Calculated properties

According to r²SCAN, the (110) surface of LiBeAs (F-43m) has an ionization energy of 4.01 eV.